Computed values

NiSi2(001) film on Si(001) substrate, Ir on the Ni site at the interface (0.84 x 10^14 cm^-2) was studied in r²SCAN (remark: an idealized interface; this method failed its lab check), where its segregation energy (from the interior of NiSi2) equals 0.17 eV and its shift of the electron barrier (doped less clean) equals 0.00 eV.

Within r²SCAN, B_Si at the WSi2(110)/Si(111) interface (1.95 x 10^14 cm^-2) (remark: the contact is strongly strained; the reference site may not be converged; a lone dopant may differ; an idealized interface; this method failed its lab check) is found to have a segregation energy (from the interior of Si) of -1.39 eV, a segregation energy (from the interior of WSi2) of -1.60 eV and a partition energy (inside WSi2 less inside Si) of 0.21 eV.

Cl as an interstitial at the interface of Ti3SiC2(0001) on 4H-SiC(0001) (3.05×10¹⁴ per cm²) was studied in HSE (remark: a lone dopant may differ; an idealized interface; the same calculation in r2SCAN failed its lab check on Si and Ge), where its segregation energy (from the interior of 4H-SiC) equals -5.56 eV, its segregation energy (from the interior of Ti3SiC2) equals 0.90 eV, its partition energy (inside Ti3SiC2 less inside 4H-SiC) equals -6.46 eV and its shift of the electron barrier (doped less clean) equals -0.41 eV.

Within HSE, substitutional O on the C site at the TiC(111)/4H-SiC(000-1) interface (3.05 x 10^14 cm^-2) (remark: a lone dopant may differ; an idealized interface; the same calculation in r2SCAN failed its lab check on Si and Ge) is found to have a segregation energy (from the interior of 4H-SiC) of -2.73 eV, a segregation energy (from the interior of TiC) of 1.25 eV, a partition energy (inside TiC less inside 4H-SiC) of -3.98 eV and a shift of the electron barrier (doped less clean) of 0.15 eV.

Within HSE, Ga in place of Si at the interface of NiSi2(110) on Si(110) (1.59×10¹⁴ per cm²) (remark: the reference site may not be converged; an idealized interface; the same calculation in r2SCAN failed its lab check) is found to have a segregation energy (from the interior of Si) of -1.31 eV, a segregation energy (from the interior of NiSi2) of 0.08 eV and a partition energy (inside NiSi2 less inside Si) of -1.38 eV.

Sn in place of Ge at the interface of GaAs on Ge(110) (1.46×10¹⁴ per cm²) was studied in HSE, where its segregation energy (from the interior of Ge) equals -0.09 eV and its shift of the band offsets (GaAs less Ge) equals 0.01 eV.

Within r²SCAN, Fe in place of Al, Ga or In at the interface of In0.5Al0.5P on In0.5Ga0.5P(001) (1.55×10¹⁴ per cm²) is found to have a segregation energy (from the interior of In0.5Ga0.5P) of 0.01 eV, a segregation energy (from the interior of In0.5Al0.5P) of -0.07 eV, a partition energy (inside In0.5Al0.5P less inside In0.5Ga0.5P) of 0.08 eV and a shift of the band offsets (In0.5Al0.5P less In0.5Ga0.5P) of 0.00 eV.

an interstitial copper atom at the interface of Al0.25Ga0.75As grown on (001)-oriented GaAs (1.56 x 10^14 cm^-2) was studied in r²SCAN, where its segregation energy (from the interior of GaAs) equals -0.11 eV, its segregation energy (from the interior of Al0.25Ga0.75As) equals 0.00 eV and its partition energy (inside Al0.25Ga0.75As less inside GaAs) equals -0.11 eV.

Within r²SCAN, interstitial H at the TiSi(101)/Si(001) interface (1.69 x 10^14 cm^-2) (remark: an idealized interface; this method failed its lab check) is found to have a segregation energy (from the interior of Si) of -1.48 eV, a segregation energy (from the interior of TiSi) of 0.01 eV, a partition energy (inside TiSi less inside Si) of -1.48 eV and a shift of the electron barrier (doped less clean) of -0.04 eV.

Mg in place of Al or Ga at the interface of Al0.25Ga0.75N on GaN(0001) (2.85×10¹⁴ per cm²) was studied in HSE, where its segregation energy (from the interior of GaN) equals 0.00 eV, its segregation energy (from the interior of Al0.25Ga0.75N) equals -0.05 eV and its partition energy (inside Al0.25Ga0.75N less inside GaN) equals 0.04 eV.

Fe as an interstitial at the interface of SiO2 on Si(110), abrupt model (0.8×10¹⁴ per cm²) was studied in r²SCAN (remark: a nearly equal site gives another shift; an idealized interface; this method failed its lab check), where its segregation energy (from the interior of Si) equals 0.13 eV and its potential step from the dopant (rise of SiO2's bands against Si's) equals 0.03 eV.

Within HSE, Pt-for-Sc substitution at the ScSi/Si interface, ScSi(010) ∥ Si(001) (1.69 x 10^14 cm^-2) (remark: another sort of site lies lower; an idealized interface; the same calculation in r2SCAN failed its lab check) is found to have a segregation energy (from the interior of ScSi) of -0.91 eV.

Within HSE, iron sitting on aluminum or gallium sites where the Al0.5Ga0.5As layer meets the underlying GaAs(001) (1.56 x 10^14 cm^-2) is found to have a segregation energy (from the interior of GaAs) of -0.01 eV, a segregation energy (from the interior of Al0.5Ga0.5As) of 0.00 eV, a partition energy (inside Al0.5Ga0.5As less inside GaAs) of -0.01 eV and a shift of the band offsets (Al0.5Ga0.5As less GaAs) of 0.02 eV.

C_Si at the ScSi(010)/Si(001) interface (0.42 x 10^14 cm^-2) was studied in r²SCAN (remark: another sort of site lies lower; an idealized interface; this method failed its lab check), where its segregation energy (from the interior of Si) equals -0.40 eV and its segregation energy (from the interior of ScSi) equals -1.33 eV.

C segregated on the Si site at the C49-TiSi2(131)/Si(111) contact interface (1.3 x 10^14 cm^-2) was studied in HSE (remark: another sort of site lies lower; an idealized interface; the same calculation in r2SCAN failed its lab check), where its segregation energy (from the interior of Si) equals -0.61 eV, its segregation energy (from the interior of C49-TiSi2) equals -1.31 eV, its partition energy (inside C49-TiSi2 less inside Si) equals 0.70 eV and its shift of the electron barrier (doped less clean) equals -0.05 eV.

Within r²SCAN, Sb in place of As or P at the interface of In0.5Ga0.5P on GaAs(001) (1.56×10¹⁴ per cm²) is found to have a segregation energy (from the interior of GaAs) of 0.00 eV, a segregation energy (from the interior of In0.5Ga0.5P) of -0.14 eV, a partition energy (inside In0.5Ga0.5P less inside GaAs) of 0.13 eV and a shift of the band offsets (In0.5Ga0.5P less GaAs) of 0.00 eV.

Within HSE, P substituting for Si at the SiO2/4H-SiC(0001) interface (1.74 x 10^14 cm^-2) (remark: an idealized interface; this method failed its lab check) is found to have a segregation energy (from the interior of 4H-SiC) of -0.09 eV.

substitutional In on the Ge site at the GaAs/Ge(001) interface (1.55 x 10^14 cm^-2) was studied in r²SCAN, where its segregation energy (from the interior of Ge) equals -0.69 eV.

Sb in place of Si at the interface of ZrSi2(010) on Si(001) (1.69×10¹⁴ per cm²) was studied in r²SCAN (remark: the contact is strongly strained; an idealized interface; this method failed its lab check), where its segregation energy (from the interior of Si) equals -0.63 eV, its segregation energy (from the interior of ZrSi2) equals 0.42 eV and its partition energy (inside ZrSi2 less inside Si) equals -1.05 eV.

Within HSE, substitutional As on the Ge site at the GeO2/Ge(001) interface (1.55 x 10^14 cm^-2) (remark: a nearly equal site gives another shift; an idealized interface; this method failed its lab check) is found to have a segregation energy (from the interior of Ge) of -0.07 eV.

C_As at the Ag(110)/GaAs(110) interface (0.73 x 10^14 cm^-2) was studied in r²SCAN (remark: the reference site may not be converged; an idealized interface; this method failed its lab check on Si and Ge), where its segregation energy (from the interior of GaAs) equals -0.36 eV.

the Si0.5Ge0.5/Si(111) heterojunction with Al on an interfacial Ge or Si site (1.95 x 10^14 cm^-2) was studied in HSE (remark: the alloy is an ordered stand-in), where its segregation energy (from the interior of Si) equals -0.34 eV, its segregation energy (from the interior of Si0.5Ge0.5) equals 0.03 eV and its partition energy (inside Si0.5Ge0.5 less inside Si) equals -0.37 eV.

Within r²SCAN, interstitial O at the GaP/Si(001) interface (1.69 x 10^14 cm^-2) is found to have a segregation energy (from the interior of Si) of -0.20 eV, a segregation energy (from the interior of GaP) of -1.60 eV, a partition energy (inside GaP less inside Si) of 1.40 eV and a shift of the band offsets (GaP less Si) of 0.05 eV.

substitutional B on the Ge site at the GaAs/Ge(110) interface (1.46 x 10^14 cm^-2) was studied in r²SCAN, where its segregation energy (from the interior of Ge) equals 0.04 eV.